When Ba replacing Zr in ordered Hf₀.₅Zr₀.₅O₂ [P1̄, No. 2] (ordered alloy) is calculated with DD-RSH-CAM, the nearest-neighbour Ba–O distance, charge state +4 is 2.43 angstrom, the Ba displacement from the ideal lattice site, charge state +4 is 0.39 angstrom, the nearest-neighbour Ba–O distance, charge state 0 is 2.36 angstrom, the Ba displacement from the ideal lattice site, charge state 0 is 0.60 angstrom, the nearest-neighbour Ba–O distance, charge state -2 is 2.33 angstrom and the Ba displacement from the ideal lattice site, charge state -2 is 0.23 angstrom.
When Ba replacing Nb in ferroelectric lithium niobate [R3c, No. 161] is calculated with r2SCAN, the nearest-neighbour Ba–O distance, charge state -3 is 2.37 angstrom and the Ba displacement from the ideal lattice site, charge state -3 is 0.39 angstrom.
When Ba on Ta's site in ferroelectric LiTaO3 [R3c] is calculated with DD-RSH-CAM, the nearest-neighbour Ba–O distance, charge state +3 is 2.51 angstrom, the Ba displacement from the ideal lattice site, charge state +3 is 0.39 angstrom, the nearest-neighbour Ba–O distance, charge state +1 is 2.41 angstrom, the Ba displacement from the ideal lattice site, charge state +1 is 0.47 angstrom, the nearest-neighbour Ba–O distance, charge state -1 is 2.39 angstrom and the Ba displacement from the ideal lattice site, charge state -1 is 0.63 angstrom.